Task: estimate the hybrid DFT (HSE06) result for the BaSrPt2Ga2(11-20) surface (space group No. 164) (6.5 Å thick film).
Answer: density of states within about 0.2 eV of the Fermi level 0.385 states/eV per atom

Task: estimate the DFT-LDA result for a neutral sulfur-on-selenium antisite in Pb4S2SeTe (space group No. 6) (32-atom supercell, referenced to the pure elements) (remark: doubtful: it includes the strain energy of another functional's geometry).
Answer: formation energy 0.0 eV

Task: estimate the r2SCAN+SOC result for a neutral carbon vacancy (next to 1 Nb, 4 Ta and 1 Ti) in TiTa2NbC4 (space group No. 123) (32-atom supercell, referenced to the pure elements).
Answer: formation energy 1.0 eV

Task: estimate the DFT (r2SCAN) result for the La6Co2Pd(11-20) surface (space group No. 162) (10.4 Å thick film).
Answer: mean distance to the nearest neighbour 2.620 Å, distance between the film's outermost nuclei 8.877 Å and shortest distance between two atoms 2.278 Å

Q: What does HSE12s give for MnCo2Sn (space group P4/mmm)?
A: The density of states within about 0.4 eV of the Fermi level is 0.405 states/eV per atom, the spin polarisation near the Fermi level is -46.69 % and the largest spin moment on one atom is 4.022 μB.
In the lab, MnCo2Sn (L2_1, Fm-3m) shows an ordered moment of 3.6 μB (for Mn).

Task: estimate the HISS result for the (110) surface of Sc5Ru4Ga (space group P4/mmm) (9.1 Å film).
Answer: computed band gap 0.0 eV

Task: estimate the DFT-LDA result for neutral interstitial yttrium in Y2ScGaN4 (space group No. 12) (32-atom supercell, referenced to the pure elements) (remark: doubtful: it includes the strain energy of another functional's geometry).
Answer: formation energy 1.6 eV

Task: estimate the DFT (PBEsol) result for the (100) surface of SrPt2ZnGe (space group I-4m2) (8.7 Å film).
Answer: surface energy 1.1 J/m2

Task: estimate the r2SCAN-L result for CaPd2Sn (space group No. 59).
Answer: density of states within about 0.2 eV of the Fermi level 0.423 states/eV per atom

Task: estimate the DFT (r2SCAN) result for the BeZnTe2(010) surface (space group No. 8) (10.3 Å thick film).
Answer: surface energy 0.4 J/m2

Q: What does DFT-LDA give for the Mg5Zn(110) surface (space group No. 123) (11.2 Å thick film) (remark: doubtful: it includes the strain energy of another functional's geometry)?
A: The surface energy is 0.8 J/m2.

Task: estimate the DFT (PBEsol) result for Sr4SnSiO8 (space group F222).
Answer: shear modulus (Hill average) 28.74 GPa, Young's modulus (Hill average) 77.21 GPa, highest zone-centre vibration of the computed cell 847.5 cm⁻¹, energy of mixing from Sr2SiO4 and Sr2SnO4 in the Fddd structure 22.40 meV/atom, Poisson's ratio (Hill average) 0.344 and longitudinal speed of sound in a polycrystal 5.145 km/s

Task: estimate the DFT (r2SCAN) result for Ga2AlB2As5 (space group No. 160).
Answer: lattice constant a 3.765 Å and lattice constant c 46.64 Å

Q: What does DFT (r2SCAN) give for the Na2UO4(100) surface (space group No. 55) (5.7 Å thick film)?
A: The surface energy is 0.6 J/m2.

Q: What does DFT (PBEsol) give for the Co3Ge2(10-11) surface (space group No. 166) (8.3 Å thick film)?
A: The net magnetic moment is 0.3 μB/atom.

Task: estimate the rVV10 result for Si4SeS3 (space group No. 5).
Answer: highest zone-centre vibration of the computed cell 529.8 cm⁻¹ and energy of mixing from SiS and SiSe in the C2/m structure 1.508 meV/atom

Task: estimate the MS2 result for CuAl6 (space group No. 148).
Answer: density of states within about 0.4 eV of the Fermi level 0.391 states/eV per atom

Task: estimate the DFT (PBEsol) result for Zr8Cr2FePt (space group No. 21) (remark: doubtful).
Answer: largest spin moment on one atom 1.248 μB

Q: What does DFT (r2SCAN) give for YSc2Hf3N6 (space group C2/m)?
A: The mean distance from N to its 6 nearest neighbours is 2.287 Å.

Task: estimate the DFT (r2SCAN) result for the CrRh3(311) surface (space group No. 221) (4.5 Å thick film) (remark: doubtful: it includes the strain energy of another functional's geometry).
Answer: surface energy 2.7 J/m2

Task: estimate the DFT (r2SCAN) result for an aluminum dopant on a zinc site (site 2 of 4) in Hg2Zn2S3Te (space group No. 6) (on 1 of 8 sublattice sites).
Answer: lattice constant a 7.171 Å, lattice constant b 4.102 Å, lattice constant c 13.64 Å, mean distance from the doped site to its 4 nearest neighbours 2.386 Å and change in volume per atom 1.081 %

Q: What does DFT (PBEsol) give for a neutral gallium-on-platinum antisite (site 3 of 4) in FePt9Ga2 (space group No. 123) (48-atom supercell, referenced to the pure elements) (remark: not the ground state)?
A: The formation energy is -0.8 eV.

Task: estimate the r2SCAN+SOC result for the Sc2TeSe(11-20) surface (space group No. 187) (7.7 Å thick film).
Answer: computed band gap 0.0 eV

Q: What does MACE-MPA-0 (machine-learned potential) give for a neutral yttrium vacancy (13-fold site) in Y8Ni (space group No. 189) (27-atom host supercell, Ni-rich regime)?
A: The formation energy is 1.5 eV.

Q: What does HISS give for the Rh2CuAl8(010) surface (space group No. 12) (6.8 Å thick film)?
A: The computed band gap is 0.0 eV.

Task: estimate the SG4 result for a neutral Ta vacancy (site 4 of 4) in Ta15Ru (space group Pm-3m) (32-atom cell).
Answer: density of states within about 0.4 eV of the Fermi level 1.125 states/eV per atom

Task: estimate the DFT (r2SCAN) result for the (110) surface of Y2IrIn (space group P4/mmm) (12.1 Å film).
Answer: work function 3.5 eV

Task: estimate the DFT (PBEsol) result for In substituting for Al (11-fold site) in Ba7Al13 (space group P-3m1) (1 in 26).
Answer: density of states within about 0.4 eV of the Fermi level 0.488 states/eV per atom

Q: What does DFT (r2SCAN) give for Co3PtNi2 (space group No. 156)?
A: The density of states within about 0.2 eV of the Fermi level is 0.904 states/eV per atom, the spin polarisation near the Fermi level is -68.86 % and the largest spin moment on one atom is 2.035 μB.

Task: estimate the r2SCAN+D4 result for the (101) surface of Rb2TeO2F4 (space group I4/m) (20.4 Å film).
Answer: electron affinity 2.5 eV

Task: estimate the DFT-LDA result for a neutral Y vacancy in Ca5Y3S8 (space group R-3m) (32-atom cell).
Answer: density of states within about 0.4 eV of the Fermi level 0.199 states/eV per atom

Task: estimate the SCAN+rVV10 result for YBiNb2O8 (space group No. 82).
Answer: mean electron effective mass 1.53 m_e